DFT results

Q: What does PBE give for rhombohedral Mn2Eu7S10 (#166)?
A: The magnetic moment per atom is 3.0 Bohr magnetons per atom.

Task: estimate the r2SCAN result for tetragonal Be2Ni2Th (#139).
Answer: magnetic moment per atom 0.0 Bohr magnetons per atom

Task: estimate the r2SCAN result for CoReO4Cl (R3m) (remark: the magnetic order is undecided).
Answer: magnetic moment per atom 0.0 Bohr magnetons per atom

Task: estimate the r2SCAN result for LiTaWO6 (C2/m).
Answer: magnetic moment per atom 0.0 Bohr magnetons per atom

Task: estimate the r2SCAN+rVV10 result for tetragonal AgKTe2 (#139).
Answer: magnetic moment per atom 0.0 Bohr magnetons per atom

Q: What does r2SCAN give for hexagonal Pd5Ba (#191)?
A: The magnetic moment per atom is 0.0 Bohr magnetons per atom.

Task: estimate the r2SCAN+rVV10 result for PbBiSe2F (Pnma).
Answer: magnetic moment per atom 0.0 Bohr magnetons per atom

Q: What does r2SCAN+U give for Cs2NaCrCl6 (Fm-3m)?
A: The magnetic moment per atom is 0.0 Bohr magnetons per atom.

Q: What does PBE give for tetragonal Sn4BaK2 (#109)?
A: The magnetic moment per atom is 0.0 Bohr magnetons per atom.

Task: estimate the r2SCAN result for orthorhombic Mn3Ba2As4 (#44).
Answer: magnetic moment per atom 0.0 Bohr magnetons per atom

Q: What does r2SCAN+rVV10 give for trigonal PdCaCl6 (#163)?
A: The magnetic moment per atom is 0.0 Bohr magnetons per atom.

Q: What does r2SCAN give for monoclinic Cu7Bi2S7 (#8)?
A: The magnetic moment per atom is 0.0 Bohr magnetons per atom.

Q: What does r2SCAN give for rhombohedral ThMgN2 (#166)?
A: The magnetic moment per atom is 0.0 Bohr magnetons per atom.

Q: What does r2SCAN give for cubic ScKCs2F6 (#225)?
A: The magnetic moment per atom is 0.0 Bohr magnetons per atom.

Task: estimate the r2SCAN+U result for NaNi2O4 (R-3m).
Answer: magnetic moment per atom 0.0 Bohr magnetons per atom

Q: What does PBE give for rhombohedral CaLi4Te3 (#166)?
A: The magnetic moment per atom is 0.0 Bohr magnetons per atom.